When Ir1 S6 Ti2 (C2/m) is calculated with r²SCAN+rVV10, the color coordinate L* is 66, the CIELAB a* is 1, the b* is 0.00 and the C* value in CIELAB color space is 1.